Calculated properties

[our DFT code (r2SCAN)] crystal of AlSb with magnesium doping of 10^17.6 per cm³, thermally annealed at 450 °C following 540 °C growth at anion share 0.5 under hydrogen at 10^−1 bar: log₁₀ of the hole density in cm⁻³ = 17.53, chemical-potential supersaturation = -0.498 eV
[VASP (PBEsol)] CuInSe₂ with P impurities at 10^18 cm⁻³, obtained under growth conditions of T = 600 °C, anion share 1 and Cu share 0.8: log₁₀ of the hole density in cm⁻³ = 20.88, thermal ionisation energy of the acceptor = 0.0386 eV, compensating charge density (log10 of the value in cm⁻³) = 19.88, chemical-potential supersaturation = 0.202 eV
[our DFT code (r2SCAN)] crystal of GaP with zinc doping of 10^17.6 per cm³, thermally annealed at 500 °C following 900 °C growth at anion share 0.3 under hydrogen at 10^−2 bar: log₁₀ of the hole density in cm⁻³ = 17.53, thermal ionisation energy of the acceptor = 0.0431 eV, chemical-potential supersaturation = -1.09 eV
[VASP (PBEsol)] 4H-SiC crystal grown in hydrogen (10^−1 bar, 2000 °C, anion share 0.5) with Al incorporated at 10^17 cm⁻³ and then heat-treated at 1200 °C (remark: hydrogen from H2 or its compound with the anion, whichever gives it the lower chemical potential): log₁₀ of the hole density in cm⁻³ = 16.73, compensating charge density (log10 of the value in cm⁻³) = 14.73, decimal logarithm of the solubility in atoms per cubic centimetre = 20.45, chemical-potential supersaturation = -2.01 eV
[our DFT code (r2SCAN)] Cd-doped GaSb (10^18.82 cm⁻³) grown at 550 °C with an anion share of 0.6: log₁₀ of the hole density in cm⁻³ = 18.83, thermal ionisation energy of the acceptor = 0.0120 eV, chemical-potential supersaturation = -0.457 eV
[our DFT code (r2SCAN)] crystal of MoS₂ with tantalum doping of 10^20.5 per cm³, thermally annealed at 775 °C following 850 °C growth at anion share 0.6 under hydrogen at 10^−3 bar (remark: hydrogen from H2 or its compound with the anion, whichever gives it the lower chemical potential): log₁₀ of the hole density in cm⁻³ = 20.50, decimal logarithm of the solubility in atoms per cubic centimetre = 20.71, chemical-potential supersaturation = -0.136 eV
[our DFT code (r2SCAN)] CdTe grown at 420 °C with anion share 0.2, incorporating 20% ZnTe and 10^17.4 arsenic atoms per cm³: log₁₀ of the hole density in cm⁻³ = 17.33, chemical-potential supersaturation = -0.440 eV
[our DFT code (r2SCAN)] CuGaS2 with 39% CuAlS2, doped with 10^16 cm⁻³ Zn, grown at 950 °C with anion share 1 and copper share 1: log₁₀ of the hole density in cm⁻³ = 21.07, compensating charge density (log10 of the value in cm⁻³) = 16.77, chemical-potential supersaturation = -1.31 eV
[VASP (PBEsol with hybrid band edges)] Si, doped with 10^19.85 cm⁻³ Ga, grown at 900 °C: log₁₀ of the hole density in cm⁻³ = 19.85, thermal ionisation energy of the acceptor = 0.0431 eV, decimal logarithm of the solubility in atoms per cubic centimetre = 19.47, chemical-potential supersaturation = 0.179 eV
[VASP (PBEsol with hybrid band edges)] Nb-doped WSe₂ (10^20.64 cm⁻³) grown at 1100 °C with an anion share of 0.7: log₁₀ of the hole density in cm⁻³ = 20.64, thermal ionisation energy of the acceptor = 0.139 eV, chemical-potential supersaturation = -0.146 eV
[our DFT code (r2SCAN)] Mg-doped GaSe (10^17.5 cm⁻³) grown at 900 °C with an anion share of 1: log₁₀ of the hole density in cm⁻³ = 16.99, compensating charge density (log10 of the value in cm⁻³) = 14.23, chemical-potential supersaturation = 0.127 eV
[our DFT code (r2SCAN)] germanium (dopant: gallium, concentration: 10^19.63 atoms/cm³, growth temperature: 850 °C): log₁₀ of the hole density in cm⁻³ = 19.63, thermal ionisation energy of the acceptor = 0.00847 eV, chemical-potential supersaturation = -0.819 eV
[VASP (PBEsol)] Si, doped with 10^19.83 cm⁻³ Al, grown at 900 °C: log₁₀ of the hole density in cm⁻³ = 19.83, thermal ionisation energy of the acceptor = 0.0310 eV, decimal logarithm of the solubility in atoms per cubic centimetre = 18.96, chemical-potential supersaturation = 0.231 eV
[HSE (33% exact exchange) defect energies in mass action] Na-doped SnS (10^18.41 cm⁻³) grown at 300 °C with an anion share of 1: log₁₀ of the hole density in cm⁻³ = 18.45, chemical-potential supersaturation = -0.136 eV
[VASP (PBEsol with hybrid band edges)] crystal of GaP with magnesium doping of 10^16.75 per cm³, thermally annealed at 550 °C following 1000 °C growth at anion share 0.8 under hydrogen at 10^−1 bar: log₁₀ of the hole density in cm⁻³ = 16.71, thermal ionisation energy of the acceptor = 0.0392 eV, compensating charge density (log10 of the value in cm⁻³) = 15.51, decimal logarithm of the solubility in atoms per cubic centimetre = 18.48, chemical-potential supersaturation = -0.817 eV
[VASP (PBEsol)] solid solution of 50 mol% GaP in GaAs, Be-doped at a level of 10^19.3 cm⁻³, grown under hydrogen (10^−1 bar, 1000 °C, anion share 0.6) and thermally annealed at 550 °C: log₁₀ of the hole density in cm⁻³ = 19.30, decimal logarithm of the solubility in atoms per cubic centimetre = 20.68, chemical-potential supersaturation = -0.698 eV
[HSE (33% exact exchange) defect energies in mass action] SnSe, doped with 10^20 cm⁻³ Na and 10^19.4 cm⁻³ Pb, grown at 700 °C with anion share 1: log₁₀ of the hole density in cm⁻³ = 20.04, compensating charge density (log10 of the value in cm⁻³) = 17.03, chemical-potential supersaturation = -0.0444 eV
[VASP (PBEsol with hybrid band edges)] Zn-doped GaAs (10^18.82 cm⁻³) grown at 700 °C with an anion share of 0.4: log₁₀ of the hole density in cm⁻³ = 18.82, compensating charge density (log10 of the value in cm⁻³) = 14.49, decimal logarithm of the solubility in atoms per cubic centimetre = 19.54, chemical-potential supersaturation = -0.283 eV
[our DFT code (r2SCAN)] 4H-SiC, doped with 10^17.5 cm⁻³ Al, grown at 2200 °C with anion share 1: log₁₀ of the hole density in cm⁻³ = 17.09, compensating charge density (log10 of the value in cm⁻³) = 13.72, chemical-potential supersaturation = -2.24 eV
[our DFT code (r2SCAN)] Be-doped BAs (10^19.7 cm⁻³) grown at 880 °C with an anion share of 0.2: log₁₀ of the hole density in cm⁻³ = 19.70, thermal ionisation energy of the acceptor = 0.0464 eV, chemical-potential supersaturation = 0.106 eV
[VASP (PBEsol with hybrid band edges)] GaAs, doped with 10^19 cm⁻³ Be, grown at 875 °C with anion share 0.8: log₁₀ of the hole density in cm⁻³ = 18.99, thermal ionisation energy of the acceptor = 0.0202 eV, decimal logarithm of the solubility in atoms per cubic centimetre = 20.19, chemical-potential supersaturation = -0.558 eV
[HSE (33% exact exchange) defect energies in mass action] Cu-doped ZnTe (10^18.02 cm⁻³) grown at 550 °C with an anion share of 1: log₁₀ of the hole density in cm⁻³ = 17.59, compensating charge density (log10 of the value in cm⁻³) = 12.25
[VASP (PBEsol with hybrid band edges)] GaP grown at 1000 °C with anion share 0.65, incorporating 8% GaAs and 10^19.9 beryllium atoms per cm³: log₁₀ of the hole density in cm⁻³ = 19.55, decimal logarithm of the solubility in atoms per cubic centimetre = 19.47, chemical-potential supersaturation = 0.122 eV
[our DFT code (r2SCAN)] GaP grown at 900 °C with anion share 0.5, incorporating 45% GaAs and 10^19.15 beryllium atoms per cm³: log₁₀ of the hole density in cm⁻³ = 19.15, compensating charge density (log10 of the value in cm⁻³) = 12.71, chemical-potential supersaturation = -0.637 eV
[HSE with exchange set by host (25% Si, 33% Ge)] Si, doped with 10^16.1 cm⁻³ In and 10^20 cm⁻³ Sn, grown at 610 °C with 10^0 bar of hydrogen: log₁₀ of the hole density in cm⁻³ = 16.00, thermal ionisation energy of the acceptor = 0.131 eV
[our DFT code (r2SCAN)] Na-doped SnO (10^17 cm⁻³) grown at 295 °C with an anion share of 1: log₁₀ of the hole density in cm⁻³ = 19.35, thermal ionisation energy of the acceptor = 0.0606 eV, decimal logarithm of the solubility in atoms per cubic centimetre = 19.11, chemical-potential supersaturation = -0.262 eV
[VASP (PBEsol)] GaP with C doping at a level of 10^18.25 cm⁻³ (growth conditions: 850 °C, anion share 0.7): log₁₀ of the hole density in cm⁻³ = 18.15, thermal ionisation energy of the acceptor = 0.0392 eV, compensating charge density (log10 of the value in cm⁻³) = 14.01, chemical-potential supersaturation = 1.13 eV
[VASP (PBEsol with hybrid band edges)] MoS₂ grown at 1025 °C with anion share 0.7, incorporating 20% WS₂ and 10^17.5 tantalum atoms per cm³: log₁₀ of the hole density in cm⁻³ = 16.60, decimal logarithm of the solubility in atoms per cubic centimetre = 20.57, chemical-potential supersaturation = -1.47 eV
[VASP (PBEsol with hybrid band edges)] silicon–germanium containing 10% germanium and 10^19.87 boron atoms/cm³, annealed at 625 °C following growth at 900 °C in a hydrogen ambient of 10^0 bar: log₁₀ of the hole density in cm⁻³ = 19.87, compensating charge density (log10 of the value in cm⁻³) = 12.32, chemical-potential supersaturation = 0.244 eV
[HSE (25% exact exchange, 33% in cubic BN) defect energies in mass action] B-doped diamond (C) with a dopant concentration of 10^20.35 cm⁻³, annealed at 700 °C after growth at 1700 °C and a hydrogen pressure of 10^−1 bar (remark: hydrogen from H2 or its compound with the anion, whichever gives it the lower chemical potential): log₁₀ of the hole density in cm⁻³ = 19.70, chemical-potential supersaturation = 0.476 eV
[HSE (33% exact exchange) defect energies in mass action] GaAs, doped with 10^18.3 cm⁻³ Mg, grown at 800 °C with anion share 0.9: log₁₀ of the hole density in cm⁻³ = 18.29, compensating charge density (log10 of the value in cm⁻³) = 16.49
[VASP (PBEsol)] As-doped CdTe (10^17.75 cm⁻³) grown at 1000 °C with an anion share of 0.2: log₁₀ of the hole density in cm⁻³ = 17.69, compensating charge density (log10 of the value in cm⁻³) = 16.45, chemical-potential supersaturation = -0.836 eV